PtLi<sub>3</sub>Sn<sub>4</sub> (space group P2/m), on the lattice of PtCu3Sn4 / rVV10 / DOS near E<sub>F</sub> (about ±0.2 eV): 0.369 states/eV per atom
chalcopyrite CuGaSe2 (space group I-42d), +1% uniaxial strain along [001], other dimensions held / HSE06 hybrid DFT / theoretical smallest valence-to-conduction band gap at the same k-point: 1.322 eV [measured: unstrained CuGaSe2 (chalcopyrite, I-42d): band gap 1.68 eV (300 K)]
zincblende GaBi, +1.6% uniaxial strain along [001] / DFT (PBEsol) / strain energy: 0.880 meV/atom / uniaxial stress (+ tensile, − compressive): 0.591 GPa
Ta3SiGe4 (space group P-43m) / DFT (PBE) / volume: 25 A^3/atom